We ran DFT-PBEsol on rhodium silicide (P2_13) (B20 structure, uniaxial tension along [111]) (remark: not checked against measurements) and found that its engineering strain at the peak of the tensile stress–strain curve is 25 %. When a gas-phase ligand-exchange intermediate (reactants BBr3 + TiCl4, products BBr2Cl + TiBrCl3) (singlet spin state, old bonds retained alongside the new) is calculated with ωB97X-D3(BJ), the d(Ti–Br) for the bond formed by the reaction is 2.70 angstrom and the MBO of the Ti–Br bond that forms in the reaction is 0.50. When a freestanding 0.78-nm-thick (10-11)-oriented thin film of niobium disilicide (P6_222) (20-layer slab, Si-terminated on both sides, outermost Si–Si interlayer spacing 0.67 Å before relaxation) is calculated with PBEsol on rescaled r2SCAN geometries (remark: this method missed its lab check on elements' work functions; partly reconstructed from the ideal cut), the electron work function is 4.98 eV. We ran DFT-HSE06 on the Pt_Ti defect in antiferrodistortive STO (charge -1, spin 1/2, about C1 symmetry, nucleus: Ti with 6 O at 1.81 to 2.06 Å, 3.94 Å from the atom with the most spin) (remark: hardly checked against measurements for such a metal; some of the distortion may be the host's own) and found that its ⁴⁷Ti principal hyperfine coupling constant (smallest in magnitude) is -5.31 MHz, its principal value of A(⁴⁷Ti) with the second-largest magnitude is -5.98 MHz, its ⁴⁷Ti principal hyperfine coupling constant (largest in magnitude) is -10.9 MHz and its core contribution to A_iso(⁴⁷Ti) is 3.24 MHz. When an In atom dissolved interstitially in amorphous La2O3 (averaged over the lowest-energy site in each cell) is calculated with PBEsol on r2SCAN geometries (remark: not checked against measurements; a learned potential made the glass; this method may prefer other sites), the trap level E_t − E_v (3+/1+) is 1.28 eV. We ran r2SCAN-D4//ωB97X-D3(BJ) on the pre-reactive complex for the protonolysis reaction WO2Cl2 + CH3CH2OH → WO2(CH3CH2O)Cl + HCl in the gas phase (spin-zero state) (remark: not checked against measurements) and found that its ΔH_298 with respect to the isolated reactants is -54.4 kJ mol⁻¹. When the etch step *OH + *OH → *O + H2O(g) (H2O forming from OH and a neighbouring OH; once the site has reacted with 2 HF) on bare (10-10)-oriented wurtzite ZnO surface (1.34 nm² supercell) is calculated with HSE06-D3(BJ)//r2SCAN+rVV10 (remark: not checked against measurements; a better way to the gas may need less; includes a rearrangement after desorption), the energy required to desorb the volatile reaction product is 1.73 eV. We ran harmonic transition-state theory on rev-vdW-DF2 on the reaction CH3OH* → CH2OH* + H* on Mo(321) precovered with 2.7 CH2CHCH2 per nm² (1.11 nm² cell) (remark: this method missed its lab check on clean surfaces' barriers; the layer rearranges into a higher form than its reference, and a lower one may exist; any barrier to entering the layer is left out) and found that its log10 of the reactive sticking coefficient at 300 °C, neglecting site blocking by the layer is -2.9. When H abstraction from adsorbed Ru(acac)2(CO)2, giving Ru(CH3C(O)CHC(CH2)O)(acac)(CO)2* and H*, on ruthenium(10-15) bearing a CH3 precoverage of 4.1 nm⁻² (1.69 nm² cell, acac: acetylacetonate) is calculated with r2SCAN+rVV10//rev-vdW-DF2 (remark: the same calculation in rev-vdW-DF2 missed its lab check on clean surfaces' barriers), the forward activation barrier from the adsorbed reactant is 0.69 eV. We ran DFT-r2SCAN on an In atom (bonded to 6 O; 2.59 Å from the defect) at interstitial H (charge +1; as a hydroxyl; nearest metals In at 2.6 Å, In at 2.6 Å, In at 2.8 Å, Zn at 2.9 Å and Zn at 3.1 Å) in amorphous indium zinc oxide with an atomic In:Zn ratio of 1:1 (remark: not checked against measurements; a learned potential made the glass; without the cell's charged background, about 0.2 eV higher per unit of positive charge; with the core hole its sign may differ) and found that its initial-state ΔBE(In 1s) vs. the In mean in the defect-free film is -0.07 eV and its initial-state chemical shift of the In 1s XPS binding energy from the same atom's defect-free value is 0.04 eV. When the intermediate in the aqueous oxidation of the Si-H bond of SiH-H on an edge of a ten-atom cage cut from silicon and capped with H, as on a (100) face (a cluster model of silicon) by H2O2 with F⁻ (3 further explicit waters, etchant at 1 mol/L, its parts already together, multistep oxidation; at this point: adduct) is calculated with B3LYP-D4/C-PCM, the distance between the central Si and the leaving H is 1.498 angstrom, the new Si–O bond length is 1.925 angstrom and the entering group–reaction centre–leaving group bond angle is 81 degrees. When a Si vacancy with added 2 H near the interface of Si2N2O on Si(001) (3.5 Å deep in Si, measured from interface 1) is calculated with TASK (remark: one site in one model; shallow levels aren't counted; a broken-symmetry spin state), the stable charge state at the Si VBM is 1 e and the q(E_F = E_C), Si is -1 e. We ran DFT-r2SCAN on a Ga vacancy near the Al2SiO5/GaN(0001) interface (6.1 Å into the GaN from interface 1 (Ga-face (0001) GaN against Al2SiO5), site bonded to 4 N) (remark: one site in one model; the same calculation in HSE06 missed its lab check) and found that its effective correlation energy U for defect charge q = -1 is 0.39 eV and its effective correlation energy U for defect charge q = -2 is 0.41 eV. When the Mg_Hf-Ta_Hf complex in hafnia (Pca2_1) (charge -2, spin 1/2, about C1 symmetry, nucleus: Ta with 7 O at 1.94 to 2.40 Å, part of the defect and with the most spin) is calculated with PBEsol on HSE06 geometries (remark: transition-metal guests' couplings missed their lab check; the electron may be partly the host's own; the orbital term is left out, and may be large; the isotropic part lacks core polarization), the ¹⁸¹Ta anisotropic hyperfine parameter b (A∥ = a + 2b) is -65.6 MHz. We ran rev-vdW-DF2//r2SCAN+rVV10 on the removal of one surface atom as Ag(g) on silver (111) surface, bare before adsorption, with 6.9 × 10¹⁴ N atoms/cm² adsorbed (surface unit cell of 0.86 nm²) (remark: not checked against measurements; a rebuilt layer, which a real surface needn't reach; an upper bound) and found that its energy cost of removal at the easiest site found, with any ligands abstracted from the surface is 3.67 eV. When the aqueous conversion of [Zr(C6H5O3)(OH)3(H2O)] (distorted octahedral, singlet, ligand bound by 1 carbonyl O and 1 phenolic O) to [Zr(C6H5O3)(OH)3] (trigonal bipyramidal, singlet, ligand bound by 1 carbonyl O and 1 phenolic O) (balanced by liquid water; ligand, in any protonation state: maltolate) is calculated with r2SCAN-D4/SMD//B3LYP-D4 with no outer waters (remark: not checked against measurements), the standard Gibbs energy change (ΔG°, 25 °C) is 14.2 kJ mol⁻¹. When an O atom (bonded to 1 In and 3 Zn; 3.37 Å from the defect) at interstitial H (charge -1; as a hydroxyl; nearest metals In at 2.6 Å, Zn at 2.7 Å, In at 2.7 Å, Zn at 2.9 Å and Zn at 2.9 Å) in amorphous indium zinc oxide with an atomic In:Zn ratio of 1:3 is calculated with HSE06 on r2SCAN geometries (remark: such values missed their lab check; a learned potential made the glass; it may ionize in a larger cell; metals trap two of the electrons, and in HSE06 such forms are almost never as stable as charge +1; includes a lasting rearrangement of the glass), the ¹⁷O NMR quadrupolar coupling parameter C_Q is 1.74 MHz. When a Ga atom (bonded to 5 O; 2.38 Å from the defect) at interstitial H (charge +1; as a hydroxyl; nearest metals Ga at 2.4 Å, In at 2.6 Å, In at 2.8 Å, In at 2.9 Å and Zn at 3.2 Å) in a-In–Ga–Zn–O with cation ratio In:Ga:Zn = 10:1:1 is calculated with DFT-r2SCAN (remark: such values missed their lab check; a learned potential made the glass; includes a lasting rearrangement of the glass), the quadrupole interaction constant C_Q of the ⁷¹Ga nucleus is 13.3 MHz and the EFG tensor asymmetry is 0.88. When B on Si's site next to C on N's site in β-Si3N4 (P63/m) (on the N site with 3 Si neighbours at a mean 1.74 Å, net spin 1 μB at charge -1 and 0 μB at charge -2, in a metastable form at charge -1) is calculated with DFT-r2SCAN (remark: the pair isn't bound at some charges; such values missed their lab check), the full width at half maximum of the emission band at 0 K for electron capture at charge -1 is 0.60 eV and the full width at half maximum of the emission band at 0 K for hole capture at charge -2 is 0.61 eV. When the wet-etch step in which aqueous F⁻ breaks the Si-Ge bond of the SiGe cluster model Si(OH)3-Ge(SiH3)3 (microsolvated by 3 extra waters, 1 mol/L etchant, associative route) is calculated with LC-ωPBE-D3(BJ)/SMD//B3LYP-D4 (remark: this method missed its lab check; ωB97M-V's barriers for Ge and SiGe are far above those from measured etch rates), the ΔG‡(25 °C, largest rise from reactants or any earlier minimum) is 45.7 kJ mol⁻¹ and the log10 of the Eyring rate constant per bond (s⁻¹) at 25 °C and 1 M etchant is 4.8. We ran LAK on r2SCAN geometries on an O atom (bonded to 3 In; 2.76 Å from the defect) at interstitial H (charge -1; as H on metal; nearest metals Zn at 1.6 Å, In at 1.9 Å, In at 2.3 Å, Zn at 3.0 Å and Zn at 3.5 Å) in a-In–Ga–Zn–O with cation ratio In:Ga:Zn = 3:1:1 (remark: such values missed their lab check; a learned potential made the glass; usually not the lowest form at this charge) and found that its ¹⁷O NMR quadrupolar coupling parameter C_Q is 5.16 MHz. We ran DFT-HSE06 on interstitial O near the interface of amorphous HfO2 on amorphous InGa3Zn2O8 (5.9 Å into the amorphous InGa3Zn2O8 from interface 1, bonded to 1 Ga + 1 O + 1 Zn at charge 0, bonded to 3 Ga at charge -2) (remark: one site in one model; a metastable level; includes a wider rearrangement of the stack; the defect moves or rebonds away from this site; not converged with the cell's size; its depth differs with its charge; this method missed its lab check) and found that its Fermi level above the amorphous InGa3Zn2O8 VBM at which charge states -1 and -2 have equal formation energy is 1.26 eV, its energy from the -1/-2 transition level up to the amorphous InGa3Zn2O8 CBM is 1.60 eV, its Fermi level above the amorphous HfO2 VBM at which charge states -1 and -2 have equal formation energy is 0.88 eV and its energy from the -1/-2 transition level up to the amorphous HfO2 CBM is 4.67 eV. When the reaction Si2H6(g) → SiH3* + SiH3* (dissociative adsorption; SiH3 goes to the Ga atom and SiH3 to the As atom) at two bonded surface atoms (bare Ga and bare As) on clean GaAs(111)A-(2×2) surface (surface cell area 1.66 nm²) is calculated with r2SCAN+rVV10 (remark: not checked against measurements), the adsorption energy of the reactant before it reacts (negative values mean binding) is -0.39 eV and the reaction energy ΔE, separated reactants → product is -0.33 eV. We ran RPBE ΔSCF on r2SCAN+rVV10 geometries on a C atom (in CH3In; bonded to 3 H and In) of reacted InMe3 (split into CH3In (on Cu) and 2 × CH3 (on Cu)) on adsorbate-free Cu (100) facet (adsorbate coverage of 0.99 per nm²) (remark: not checked against measurements; other products may be lower; a charge-transfer final state, so the main line may lie higher) and found that its chemical shift ΔE_b of the C 1s core level, vacuum-referenced by adding the adsorbate-free surface's work function, relative to C bound to 3 H and In in an isolated In(CH3)3 molecule is -1.04 eV.